DFT results

Formula, Symmetry, Case, Method, Remark, Formation energy [eV]
beta-NiO4U, -, "neutral nickel vacancy defect, 24-atom cell, from the pure elements", HSE06, doubtful: it includes the strain energy of another functional's geometry, 6.7
CoNi3Pt4, C2/m, "neutral antisite nickel on the platinum sublattice (next to 6 Ni and 6 Pt), 24-atom cell, from the pure elements", PET-OMat-S (machine-learned potential), -, 0.2
Ga5In3Se7Te, P3m1, "neutral indium vacancy defect (site 3 of 3), 48-atom cell, from the pure elements", BEEF-vdW, doubtful: it includes the strain energy of another functional's geometry, 1.7
S6SnTiZr, P3m1, "neutral hydrogen at an interstitial site, 36-atom cell, from the pure elements", rVV10, -, 1.6
AlAsGa6Sb6, R3m, "neutral oxygen at an interstitial site, 42-atom cell, from the pure elements", HSE06, doubtful: it includes the strain energy of another functional's geometry, -1.9
PbCdSn2Se4, P-1, "neutral Pb-on-Se antisite (next to 2 Cd, 1 Pb and 3 Sn), 32-atom cell, from the pure elements", PBEsol, -, 2.0
C2Zr3, R-3m, "neutral carbon vacancy defect, 35-atom cell, C-rich", rev-vdW-DF2, doubtful: it includes the strain energy of another functional's geometry, 2.6
BiBrSe, -, "neutral antisite bismuth on the bromine sublattice in a sheet, 36-atom cell, from the pure elements", MACE-MPA-0 (machine-learned potential), -, 1.9
CaMg2Pd9, P4/mmm, "neutral palladium vacancy defect (site 2 of 4), 24-atom cell, from the pure elements", MACE-MPA-0 (machine-learned potential), -, 1.2
Al7Ti, C2/m, "neutral aluminum vacancy defect (site 2 of 4), 32-atom cell, Al-rich", SCAN+rVV10, doubtful: it includes the strain energy of another functional's geometry, 0.8
O8TiVW2, Imm2, "neutral oxygen interstitial, 36-atom cell, from the pure elements", HSE06, doubtful: it includes the strain energy of another functional's geometry, -2.7
ScHfPt6, P4/mmm, "neutral Sc vacancy, 32-atom cell, from the pure elements", HSE06, doubtful: it includes the strain energy of another functional's geometry, 5.7
S4Sn3Te4Ti, Cm, "neutral sulfur vacancy defect (site 3 of 3), 24-atom cell, from the pure elements", MS-B86bl, doubtful: it includes the strain energy of another functional's geometry, 0.1
Ge2Sr, Pnma, "neutral strontium vacancy defect (11-fold site), 24-atom cell, Ge-rich", LDA, doubtful: it includes the strain energy of another functional's geometry, 2.5
P2S7, P-1, "neutral sulfur vacancy defect (site 1 of 7), 36-atom cell, P-rich", vdW-DF-C09, -, 1.5
Ba2GeIrPt, P4/nmm, "neutral platinum vacancy defect, 30-atom cell, from the pure elements", PBEsol, -, 0.7
AgNiSr3, P-1, "neutral boron at an interstitial site, 30-atom cell, from the pure elements", HSE06, doubtful: it includes the strain energy of another functional's geometry, -0.2
Al4NiRh2, R-3m, "neutral nickel interstitial, 28-atom cell, from the pure elements", r2SCAN+rVV10, -, -1.1
K2Se3Sn, P-1, "neutral antisite selenium on the tin sublattice, 36-atom cell, from the pure elements", r²SCAN, -, 2.3
HfNb2Ti3C6, C2/m, "neutral C vacancy (site 2 of 2), 36-atom cell, from the pure elements", r²SCAN, -, 0.8
C3N5Ti8, P-1, "neutral antisite nitrogen on the carbon sublattice (site 2 of 2), 32-atom cell, from the pure elements", r²SCAN, -, -1.6
CuPd3Y4, Pmm2, "neutral yttrium vacancy defect (next to 1 Cu and 6 Pd), 32-atom cell, from the pure elements", r2SCAN+D3(BJ), -, 3.4
In2NNi6, P4/mmm, "neutral nickel vacancy defect (12-fold site), 36-atom cell, from the pure elements", PBEsol, -, 0.8
Al4Ir2NiRh, P4mm, "neutral antisite iridium on the nickel sublattice, 32-atom cell, from the pure elements", TM, doubtful: it includes the strain energy of another functional's geometry, -0.5
Ca2Cu4Ga3Zn, P-4m2, "neutral antisite copper on the gallium sublattice (5-fold site), 30-atom cell, from the pure elements", PET-OMAD-S (machine-learned potential), -, 1.0
BaAuIn2Ge, I4mm, "neutral In-on-Au antisite, 25-atom cell, from the pure elements", PBEsol, -, 1.0
F4K2Pd, P4/mmm, "neutral fluorine vacancy defect, 28-atom cell, from the pure elements", r²SCAN, -, 4.1
MgCd4Zn3O8, P3m1, "neutral Zn vacancy (site 2 of 3), 48-atom cell, from the pure elements", PBEsol, -, 5.0
BrCl5Rb2V, I4mm, "neutral bromine vacancy defect, 36-atom cell, from the pure elements", PET-OMat-S (machine-learned potential), -, 0.6
Ag4AuIn7, Amm2, "neutral gold interstitial, 24-atom cell, from the pure elements", MACE-MPA-0 (machine-learned potential), -, -0.3
AsGa3In2P4, Cm, "neutral antisite indium on the gallium sublattice (site 1 of 3), 30-atom cell, from the pure elements", r²SCAN, -, 0.2
Sr3Zn11, C2/m, "neutral zinc vacancy defect (site 3 of 4), 28-atom cell, Sr-rich", PBEsol, -, 0.5